First-principles data

* T-phase (P4mm) BaTiO<sub>3</sub> (001) layer between two grounded Pd (001) contacts, 17 cation planes thick, ending in TiO2, fcc Pd strained to fit the film, abrupt single-domain model, at the interface that the polarization points away from: r2SCAN+rVV10 (remark: not checked against measurements) N<sub>contacts</sub>/A for O(film)–Pd(electrode) 12.7 per nm², shortest O(film)–Pd(electrode) distance 2.13 Å, interatomic distance averaged over O(film)···Pd(electrode) contacts 2.13 Å, N<sub>contacts</sub>/A for Ti(film)–Pd(electrode) 25.4 per nm², shortest Ti(film)–Pd(electrode) distance 2.96 Å, interatomic distance averaged over Ti(film)···Pd(electrode) contacts 2.96 Å